Calculated properties

Task: estimate the r2SCAN+rVV10 result for Bi₂MnSe₄ in No. 12.
Answer: mean on site force constant (Bi) 91 N/m, mean on site force constant (Mn) 60 N/m and mean on site force constant (Se) 82 N/m

Task: estimate the r2SCAN result for La₂Ta₂O₇F₂ in No. 12.
Answer: mean on site force constant (La) 193 N/m, mean on site force constant (Ta) 541 N/m, mean on site force constant (O) 217 N/m and mean on site force constant (F) 72 N/m

Task: estimate the r2SCAN+U result for MgNi₄O₈ in No. 166.
Answer: mean on site force constant (Mg) 209 N/m, mean on site force constant (Ni) 496 N/m and mean on site force constant (O) 260 N/m

Task: estimate the r2SCAN result for YCo₃Ga₂ in No. 191.
Answer: mean on site force constant (Y) 99 N/m, mean on site force constant (Co) 126 N/m and mean on site force constant (Ga) 130 N/m